Computed values

1. amorphous Zn2SiO4, reaction Zn-O + CH3OH → Zn-OCH3 + H-O of one molecule with one Zn-O bond, at one 2.01 Å bond picked as typical, with the attacked Zn bonded to 4 O, and the leaving O to 1 Si and 3 Zn at angles of 95°, 123° and 135° to the bond, before the molecule comes: r²SCAN+rVV10 (remark: a learned potential made the glass) net atomic charge on the attacked Zn (Bader) 1.34 e, QTAIM charge of the leaving O atom -1.48 e